Calculated properties

We ran PBE on a (100) slab of FeW2B2 (Immm, #71) (6.3 Å film) (remark: doubtful) and found that its surface energy is 4.2 J m-2.